Calculated properties

- Na/F co-doped SrHfO₃ perovskite (1 Na replacing Sr and 1 F replacing O per 8 f.u.), lowest-energy configuration found, zero stress, space group Pm: r2SCAN+rVV10 (remark: not checked against measurements) calculated band gap 4.77 eV
- single Cs atom on a pristine 2D GaSe sheet, one monolayer thick and freestanding, adsorption geometry, 64-atom sheet under periodic boundary conditions: HSE06+rVV10 on r2SCAN+rVV10 geometries (remark: the spin state depends on the k-mesh) E_HOMO vs. vacuum level on the side with the atom -2.29 eV, energy of the lowest unoccupied state referenced to the atom-side vacuum level -2.14 eV
- the reaction IrCl3* → IrCl2* + Cl* on Ir(111) precovered with 7.8 Si per nm², 1.03 nm² cell: harmonic transition-state theory on RPBE//rev-vdW-DF2 (remark: the surface itself rearranges; a pose with a barely broken bond is lower; an adsorbed state may be short-lived; it may split as it lands; may be too fast, as any rise to the separated fragments isn't counted) base-10 logarithm of the forward reaction rate constant in s⁻¹ at 200 °C 12.4, base-10 logarithm of the forward reaction rate constant in s⁻¹ at 300 °C 12.5, base-10 logarithm of the forward reaction rate constant in s⁻¹ at 400 °C 12.6
- In-Zn-O in the amorphous phase (In:Zn at. ratio 1:2), In atom (bonded to 3 O and 2 H; to 5 O without the defect; 1.86 Å from the defect) at an O vacancy with two H 4.1 and 4.2 Å away (charge 0; as two H on metals; the missing O was bonded to 4 In; the metals nearest to the vacant site are In at 2.3 Å, In at 2.6 Å, In at 2.6 Å, In at 2.8 Å and Zn at 3.0 Å): r2SCAN meta-GGA (remark: such values missed their lab check, which had only other elements; a learned potential made the glass) C_Q(¹¹⁵In) -189 MHz, quadrupolar asymmetry parameter η_Q 0.73
- Rh2Si (Pnma), Co2Si-type structure, axes b < a < c, in tension along [001], other stresses relaxed: r2SCAN meta-GGA ΔV/V_0 at 1% tensile strain 0.1 %, ΔV/V_0 at 2.5% tensile strain 0.2 %, ΔV/V_0 at 5% tensile strain 0.7 %, ΔV/V_0 at 7.5% tensile strain 1.4 %, ΔV/V_0 at 10% tensile strain 2.0 %, ΔV/V_0 at 12.5% tensile strain 2.6 %
- the reaction Al(C2H5)I2* → AlI2* + C2H5* on Al-terminated D023-ZrAl3(110): harmonic transition-state theory on rev-vdW-DF2 (remark: this method missed its lab check on barriers; the saddle has no imaginary mode on a rigid slab) base-10 logarithm of the forward reaction rate constant in s⁻¹ at 200 °C 9.9, base-10 logarithm of the forward reaction rate constant in s⁻¹ at 300 °C 10.3, base-10 logarithm of the forward reaction rate constant in s⁻¹ at 400 °C 10.6, log₁₀(k_−1/s⁻¹), reverse step, per site with θ = 1 for each reacting adsorbate, T = 300 °C 10.7, common logarithm of the reaction probability per molecule striking the surface from the gas at 300 °C 0.0
- NH-decorated O vacancy near the interface of monoclinic HfO₂(001) on an amorphous SiO₂ layer, a-SiO₂ side of interface 1, d = 6.2 Å: HSE06 hybrid DFT (remark: one site in one model; includes a wider rearrangement of the stack; not checked against measurements) binding energy (positive if bound) relative to a free NH radical (Fermi level at the VBM of monoclinic HfO2) -1.01 eV, binding energy (positive if bound) relative to a free NH radical (Fermi level at mid-gap of monoclinic HfO2) 3.95 eV
- alpha-quartz SiO2 (P3221), S on O's site next to interstitial O, charge -1, spin 1/2, about C1 symmetry, nucleus: Si with 4 O at 1.64 to 1.77 Å and 1 S at 2.09 Å, 2.09 Å from the atom with the most spin: DD-PBE0 on HSE06 geometries (remark: this charge is never the stable one; the isotropic part lacks core polarization) isotropic part of the ²⁹Si hyperfine tensor 14.5 MHz, anisotropic ²⁹Si hyperfine constant b (A∥ = a + 2b) -0.98 MHz
- gaseous AlCl2(NiPr2), name: dichloro(diisopropylamido)aluminium: G0W0@ωB97X-D3(BJ)//ωB97X-D3(BJ) (remark: not checked against measurements) binding energy of occupied level 8 counted down from the HOMO, degenerate levels counted once 12.9 eV, binding energy of occupied level 9 counted down from the HOMO, degenerate levels counted once 13.3 eV, binding energy of occupied level 10 counted down from the HOMO, degenerate levels counted once 13.7 eV, binding energy of occupied level 11 counted down from the HOMO, degenerate levels counted once 13.9 eV, binding energy of occupied level 12 counted down from the HOMO, degenerate levels counted once 14.5 eV, binding energy of occupied level 13 counted down from the HOMO, degenerate levels counted once 15.0 eV
- bare rutile SnO2(110), ordered monolayer of the carboxylic acid C12H24O2 (R-COOH → RCOO* + H*, R = undecyl, H* on a surface anion), 4.66 molecules per nm², 2 per cell: BEEF-vdW on rev-vdW-DF2 geometries (remark: this kind of calculation missed its lab check; sensitive to the slab's thickness; such changes were mostly too negative; not every molecule is bonded to the surface; protons moved, so the layer isn't quite the equation's product) coating-induced work function change Δφ from the vacuum level shift under flat-band conditions -2.00 eV
- Ru_2 on fully CH₃-terminated Si(111) (one CH₃ on each top Si atom), lowest-energy isomer identified, without surface reaction: rev-vdW-DF2 (remark: the same calculation in r2SCAN+rVV10 missed its lab check; an atom lies within the surface; the lowest form lies wholly beneath the top layer; the flat form isn't level) energy per atom relative to the bulk metal 1.58 eV, energy released per atom on forming the adsorbed cluster from free gas-phase atoms (positive if exothermic) 5.58 eV
- SiH₂Cl–Cl bond-breaking step SiH₂Cl₂* → SiH₂Cl* + Cl* on Si-terminated TaSi₂(101̄2) with 3.9 N(CH₃)₂ nm⁻² preadsorbed, surface cell area 1.53 nm²: optB88-vdW//rev-vdW-DF2 (remark: not checked against measurements; an adsorbed state may be short-lived; it may split as it lands; the layer rearranges into a higher form than its reference, and a lower one may exist) reaction energy with each species adsorbed separately -0.22 eV
- HfO₂(001) (monoclinic, hydroxylated, bridging OH at 7.6 nm⁻²), surface Hf atom (bonded to 6 O, and to Cl of the adsorbate; 1.1 Å below the adsorbate-free surface's top heavy atom; one of 2 alike) beside intact adsorbed HfCl4, at a coverage of 0.95/nm²: r2SCAN ΔSCF on r2SCAN+rVV10 geometries (remark: its lab check passed, but had no case like this; partly dissociated, with a bond stretched by over 18%; less sure for a transition metal in a compound) E_B(Hf 4f7/2) − E_B(substrate Hf 4f7/2) -0.05 eV, initial-state contribution to the Hf 4f7/2 core-level shift relative to the substrate peak -0.17 eV, Hf 4f7/2 XPS shift due to final-state effects, measured from the substrate's own peak 0.12 eV
- gallium arsenide (GaAs), W interstitial defect, charge +1, spin 1/2, about C3v symmetry, nucleus: As with 4 Ga at 2.37 to 2.46 Å, 5.11 Å from the atom with the most spin: DD-PBE0 on HSE06 geometries (remark: the isotropic part lacks core polarization) A_iso(⁷⁵As) 63.9 MHz, axial hyperfine interaction parameter b for ⁷⁵As (where A∥ = a + 2b) 14.1 MHz
- oxidation of the Si–Si bond in the silicon cluster model SiF₃–Si(OH)₃ by aqueous peracetic acid, 1 M etchant, +3 explicit H2O, multi-step oxidation: r2SCAN-D4/SMD//B3LYP-D4 (remark: this method missed its lab check) Gibbs energy of activation at 25 °C taken as the largest increase from the reactants or any preceding minimum 13.8 kJ mol⁻¹, log10 of the Eyring rate constant per bond (s⁻¹) at 25 °C and 1 M etchant 10.4
- Ni₂Al₃ (P3̄m1, #164), In diffusing by the vacancy mechanism, from substitutional In on the Ni sublattice plus an Ni vacancy, the most stable pair having In on an Al site: PBEsol on r2SCAN geometries (remark: not checked against measurements; an upper bound; activation energies built on it missed their lab check) migration energy in the (001) plane 2.52 eV, upper bound on the barrier to 3D long-range migration, E_m 2.83 eV, energy of the highest solute–vacancy exchange transition state above the lowest-energy solute–vacancy pair 1.86 eV